* Mo(110) (clean), band of the C-H stretch of CH3 bonded to N (the lower in wavenumber of 2 such; 2 modes per cell) at the reacting site before the step NMe2* → NMe* + CH3* (earlier: NMe2 is adsorbed alone), computational cell 1.1 nm² in area: rev-vdW-DF2 mean length of the bonds involved in the stretch 1.114 Å
* α-cristobalite SiO2(101) with 4.9 single silanols per nm², band of the O-H stretch of hydrogen-bonded OH bonded to Si (the lower in wavenumber of 2 such; one mode per cell) at the reacting site before the step O-Ru(C5H5)(CO)2* + H2O → O-Ru(OH)(CO)2* + CpH (earlier: RuCpEt(CO)2 binds at O-H and loses Et as C2H6), 1.6 nm² cell: rev-vdW-DF2 mean length of the bonds involved in the stretch 0.993 Å
* β-Si3N4(0001) with 6.0 NH2 and 6.0 NH per nm², band of the antisymmetric N-H stretch of weakly hydrogen-bonded NH2 bonded to Hf and Si (one mode per cell) at the reacting site before the step N-HfCl2(NH2)* + NH3 → N-HfCl(NH2)2* + HCl (earlier: HfCl4 binds at N-H and loses Cl as HCl, then NH3 replaces the grafted group's Cl with NH2, releasing HCl), 1.5 nm² cell: r2SCAN+rVV10 mean length of the bonds involved in the stretch 1.012 Å, axial component of the bond's Cartesian interatomic force constant 41.5 eV/Å², H-bond contact distance between H and N 2.37 Å
* amorphous HfO2 surface model (OH coverage = 6.7 nm⁻²), band of the symmetric Hf-O stretch of OH bonded to two Hf (mixed with the Hf-O stretch of OH bonded to Hf; one mode per cell) at the reacting site before the step O-H* + MoO2Cl2 → O-MoO2Cl* + HCl, computational cell 1.2 nm² in area: rev-vdW-DF2 (remark: one small patch, and a learned potential made the glass) mean length of the bonds involved in the stretch 2.123 Å
* Si(001)-2×1 with all other surface sites capped by H, band of the antisymmetric B-H stretch of BH2 bonded to two Si (one mode per cell) at the reacting site after the step BH3(g) → BH2* + H* (at neighbouring atoms of two dimers in one row (bare Si and bare Si)), computational cell 2.4 nm² in area: r2SCAN+rVV10 (remark: the product may have lower forms) mean length of the bonds involved in the stretch 1.193 Å, axial component of the bond's Cartesian interatomic force constant 22.1 eV/Å²
* amorphous InGaZnO4 surface model (OH coverage = 6.9 nm⁻²), band of the Al-O stretch of OH bonded to Al, Ga and In (mixed with the Ga-O stretch of O bonded to Al, Ga and In; 2 modes per cell) at the reacting site after the step O-H* + O-AlMe2* → (O)2AlMe* + CH4 (earlier: AlMe3 monomer binds at O-H and loses Me as CH4), computational cell 1.2 nm² in area: rev-vdW-DF2 (remark: one small patch, and a learned potential made the glass; the product may have lower forms) mean length of the bonds involved in the stretch 1.845 Å
* Ru(0001) (clean), band of the antisymmetric Ru-O stretch of O bonded to three Ru (2 modes per cell) at the reacting site after the step OMe* → O* + CH3* (earlier: OMe is adsorbed alone), computational cell 1.0 nm² in area: DFT-PBEsol (remark: the product may have lower forms) mean length of the bonds involved in the stretch 1.984 Å
* hydroxylated hexagonal La2O3(0001), with 10.0 OH per nm², band of the O-H stretch of weakly hydrogen-bonded OH bonded to three La (the lower in wavenumber of 2 such; one mode per cell) at the reacting site before the step O-H* + MoO2Cl2 → O-MoO2Cl* + HCl, 1.2 nm² cell: r2SCAN+rVV10 (remark: one of several forms of this termination) mean length of the bonds involved in the stretch 0.966 Å, axial component of the bond's Cartesian interatomic force constant 47.5 eV/Å², H-bond contact distance between H and O 2.22 Å
* hydroxylated α-Al2O3(1-102), with 4.1 terminal OH and 4.1 bridging OH per nm², band of the O-H stretch of OH bonded to Al and Hf (the lower in wavenumber of 2 such; one mode per cell) at the reacting site after the step O-H* + HfCl4 → O-HfCl3* + HCl, 1.2 nm² cell: DFT-PBEsol (remark: the product may have lower forms) mean length of the bonds involved in the stretch 0.982 Å
* Ir(111) (clean), band of the antisymmetric C-H stretch of CH3 bonded to Ir (2 modes per cell) at the reacting site before the step Me* + H* → CH4 (earlier: CH4 dissociates at a bond to H), computational cell 1.0 nm² in area: rev-vdW-DF2 mean length of the bonds involved in the stretch 1.100 Å
* InAs(110) (bare), band of the symmetric Mo-O stretch of O bonded to In and Mo (one mode per cell) at the reacting site after the step MoO2Cl2 → MoO2Cl* + Cl*, computational cell 1.6 nm² in area: rev-vdW-DF2 (remark: the product may have lower forms) mean length of the bonds involved in the stretch 1.733 Å